Simulation summary

At the DFT-PBE level, SiSn (space group Imm2) shows a calculated gap between filled and empty levels of 0.091 eV. At the rev-vdW-DF2 level, Ga substituting for Si in Co4SiGe3 (space group R3) (1 in 4) shows a calculated gap between filled and empty levels of 0.000 eV.